First-principles data

At the CCSD(T)//ωB97X-D3(BJ) level, the gas-phase dissociative electron attachment e⁻ + iPr-fmd → (CH3)2CHNCHN⁻ + iPr (parent molecule: the neutral radical of the N,N'-diisopropylformamidinato ligand) (remark: not checked against measurements) shows a thermochemical threshold at 0 K of 1.33 eV.

At the transition-state theory on HSE06-D3(BJ)//r2SCAN+rVV10 level, RuO4 adsorbed on F-terminated amorphous Al2O3 (7.2 F nm⁻²) (lateral cell area 1.11 nm², under 10 Pa of gas) (remark: not checked against measurements; one patch of a glass that a learned potential made; the slab has a lower form) shows a log10 of the equilibrium site occupancy (fraction of sites) by the intact molecule at 250 °C, neglecting reactions of -4.1.